formula, space group, theory, remark, enthalpy of mixing ΔH_mix from the P4̄3m end members NaCu₃TiSe₄ and NaLi₃TiSe₄ [meV atom⁻¹]
TiCu₂LiNaSe₄, "P4̄2m, no. 111", DFT-PBE, doubtful: the cell and its end members may not have kept one structure, -10.75